Calculated properties

Calculations on the reaction MoF6 → MoF5* + F* on (110) face of molybdenum with a half monolayer of atomic oxygen adsorbed in threefold hollow positions (2×1 periodicity) (slab cell with a surface area of 1.12 nm²) with optB88-vdW//r2SCAN+rVV10 (remark: not checked against measurements) yield a ΔEr for forming the adsorbed products from the non-interacting reactants of -2.05 eV.
Calculations on the reaction Cl* + RuO4 → RuO4Cl* (bound by one of its O in the place of that Cl) on α-cristobalite SiO2(101) slab terminated with chlorine at 4.9 atoms/nm² (at a gas pressure of 10 Pa, in a 1.63 nm² simulation cell) with transition-state theory on optB88-vdW//r2SCAN+rVV10 (remark: r2SCAN+rVV10 missed its lab check on sticking probabilities; the product can fall back, so it assumes a further step that takes 1 s) yield a log10(r_net / s⁻¹) per site at 150 °C, competing reactions neglected of -15.0, a log10(r_net / s⁻¹) per site at 250 °C, competing reactions neglected of -14.5, a log10(r_net / s⁻¹) per site at 350 °C, competing reactions neglected of -14.1 and a log10(r_net / s⁻¹) per site at 450 °C, competing reactions neglected of -13.8.
With optB88-vdW//r2SCAN+rVV10, we obtain for the reaction Ru(tmm)(CO)3 → Ru(tmm)(CO)2* + CO* (Ru(tmm)(CO)3 = tricarbonyl(trimethylenemethane)ruthenium) on H/Ru(0001) (θ = 1 ML, fcc hollows) (slab cell with a surface area of 1.01 nm²) (remark: not checked against measurements) a ΔEr for forming the adsorbed products from the non-interacting reactants of -0.26 eV.
Calculations on trimethylgallium adsorbed on a full inhibitor layer of butanethiol (bound by BuSH + OH* → C4H9S* + H2O; 3.3 per nm²) on amorphous HfO2 with 6.7×10¹⁴ OH/cm² (at a gas pressure of 10 Pa, in a 1.19 nm² simulation cell) with transition-state theory on HSE06-D3(BJ)//r2SCAN+rVV10 (remark: not checked against measurements; one patch of a glass that a learned potential made; with estimated vibrations) yield a log10 of the equilibrium site occupancy (fraction of sites) by the intact molecule at 250 °C, neglecting reactions of -5.8.